Simulation summary

r2SCAN gives As3Sb in Pmmn an average partial charge on antimony by Bader partitioning of 0.43 e and an average partial charge on arsenic by Bader partitioning of -0.14 e.

r2SCAN predicts that Y2Fe7 in R-3m has an average partial charge on yttrium by Bader partitioning of 1.54 e and an average partial charge on iron by Bader partitioning of -0.44 e.

r2SCAN gives CaCo2Ga2 in I4/mmm an average partial charge on calcium by Bader partitioning of 1.41 e, an average partial charge on cobalt by Bader partitioning of -0.37 e and an average partial charge on gallium by Bader partitioning of -0.33 e.

r2SCAN+U predicts that BrCl4Pu2 in R-3m has an average partial charge on plutonium by Bader partitioning of 1.85 e, an average partial charge on bromine by Bader partitioning of -0.69 e and an average partial charge on chlorine by Bader partitioning of -0.75 e.

r2SCAN+rVV10 predicts that In6Se7 in P21/m has an average partial charge on indium by Bader partitioning of 1.01 e and an average partial charge on selenium by Bader partitioning of -0.87 e.

r2SCAN predicts that CuGa8Mg2 in P4/mmm has an average partial charge on magnesium by Bader partitioning of 1.59 e, an average partial charge on copper by Bader partitioning of -0.37 e and an average partial charge on gallium by Bader partitioning of -0.35 e.

r2SCAN gives AuGaPd2 in P4/mmm an average partial charge on palladium by Bader partitioning of -0.27 e, an average partial charge on gold by Bader partitioning of -0.16 e and an average partial charge on gallium by Bader partitioning of 0.69 e.

r2SCAN gives Cu2C5NH4SCl in Pc an average partial charge on nitrogen by Bader partitioning of -1.32 e, an average partial charge on hydrogen by Bader partitioning of 0.08 e, an average partial charge on copper by Bader partitioning of 0.58 e, an average partial charge on carbon by Bader partitioning of 0.17 e, an average partial charge on sulfur by Bader partitioning of -0.37 e and an average partial charge on chlorine by Bader partitioning of -0.66 e.

r2SCAN+U gives Ra2Pu2O7 in Imma an average partial charge on radium by Bader partitioning of 1.64 e, an average partial charge on plutonium by Bader partitioning of 2.62 e and an average partial charge on oxygen by Bader partitioning of -1.22 e.

r2SCAN gives PdScSn in P-62m an average partial charge on scandium by Bader partitioning of 1.59 e, an average partial charge on palladium by Bader partitioning of -1.34 e and an average partial charge on tin by Bader partitioning of -0.24 e.

r2SCAN predicts that Au3IrSr6 in P21/c has an average partial charge on strontium by Bader partitioning of 1.25 e, an average partial charge on iridium by Bader partitioning of -2.41 e and an average partial charge on gold by Bader partitioning of -1.70 e.

r2SCAN+rVV10 gives BiPdSb in F-43m an average partial charge on palladium by Bader partitioning of -0.49 e, an average partial charge on bismuth by Bader partitioning of 0.46 e and an average partial charge on antimony by Bader partitioning of 0.03 e.

r2SCAN gives Sc4RuAl in C2/c an average partial charge on scandium by Bader partitioning of 1.23 e, an average partial charge on ruthenium by Bader partitioning of -2.58 e and an average partial charge on aluminum by Bader partitioning of -2.32 e.

r2SCAN predicts that Au3Ga8Y3 in C2/m has an average partial charge on yttrium by Bader partitioning of 1.69 e, an average partial charge on gold by Bader partitioning of -1.34 e and an average partial charge on gallium by Bader partitioning of -0.13 e.

r2SCAN predicts that Mg3Sr2Zn6 in Cmmm has an average partial charge on strontium by Bader partitioning of 1.41 e, an average partial charge on magnesium by Bader partitioning of 1.22 e and an average partial charge on zinc by Bader partitioning of -1.08 e.

r2SCAN gives Pt4Rh in R-3m an average partial charge on rhodium by Bader partitioning of 0.20 e and an average partial charge on platinum by Bader partitioning of -0.05 e.

r2SCAN predicts that Fe2IrPd in P4/mmm has an average partial charge on iron by Bader partitioning of 0.72 e, an average partial charge on iridium by Bader partitioning of -0.83 e and an average partial charge on palladium by Bader partitioning of -0.60 e.

r2SCAN predicts that Au2Cu3Mn in Fddd has an average partial charge on manganese by Bader partitioning of 0.95 e, an average partial charge on copper by Bader partitioning of 0.14 e and an average partial charge on gold by Bader partitioning of -0.68 e.

r2SCAN predicts that CuTi2Zn in P4/mmm has an average partial charge on titanium by Bader partitioning of 1.17 e, an average partial charge on copper by Bader partitioning of -1.28 e and an average partial charge on zinc by Bader partitioning of -1.07 e.

r2SCAN+rVV10 gives C3H8ON2 in Fdd2 an average partial charge on carbon by Bader partitioning of 0.91 e, an average partial charge on hydrogen by Bader partitioning of 0.15 e, an average partial charge on oxygen by Bader partitioning of -1.30 e and an average partial charge on nitrogen by Bader partitioning of -1.30 e.

r2SCAN predicts that Al4Au3Ba2Sn in P-4m2 has an average partial charge on barium by Bader partitioning of 1.24 e, an average partial charge on gold by Bader partitioning of -2.20 e, an average partial charge on aluminum by Bader partitioning of 1.28 e and an average partial charge on tin by Bader partitioning of -0.98 e.

r2SCAN predicts that AlAu6Mg2Zn in P-1 has an average partial charge on magnesium by Bader partitioning of 1.63 e, an average partial charge on gold by Bader partitioning of -0.90 e, an average partial charge on zinc by Bader partitioning of 0.33 e and an average partial charge on aluminum by Bader partitioning of 1.83 e.

r2SCAN predicts that Al3Pd12Zr in P4/mmm has an average partial charge on zirconium by Bader partitioning of 1.82 e, an average partial charge on palladium by Bader partitioning of -0.57 e and an average partial charge on aluminum by Bader partitioning of 1.69 e.

r2SCAN gives Na3Ga(PO4)2 in P-1 an average partial charge on sodium by Bader partitioning of 0.90 e, an average partial charge on gallium by Bader partitioning of 2.06 e, an average partial charge on phosphorus by Bader partitioning of 3.87 e and an average partial charge on oxygen by Bader partitioning of -1.56 e.